compound & space group & system & functional & quadrupole coupling eQVzz/h of ¹¹B [MHz] & net spin on the atom (in its Voronoi cell) [electrons] \\
\hline
h-BN & P63/mmc & O on N's site next to O on N's site, at the measured lattice, charge -1, spin 1/2, about C1 symmetry, nucleus: B with 1 O at 1.40 Å and 2 N at 1.46 to 1.50 Å, 2.14 Å from the atom with the most spin & r2SCAN on HSE06 geometries & 3.28 & 0.110 \\